crystal & case & theory & remark & infrared intensity (per cell, field normal to the surface) [km/mol] \\
\hline
Q³ α-cristobalite SiO2(101) surface (4.9 SiOH nm⁻²) & band of the bend of OH bonded to Si (mixed with the Si-O stretch of OH bonded to Si; motion of the slab's own bonds; the higher in wavenumber of 2 such; one mode per cell) at the reacting site after the step Hf-O-H* + TiCl4 → Hf-O-TiCl3* + HCl (earlier: HfCl4 binds at O-H and loses Cl as HCl, then H2O replaces the grafted group's Cl with OH, releasing HCl (three times)), 1.6 nm² cell & DFT-PBEsol & not checked against measurements; the product may have lower forms & 6.4 \\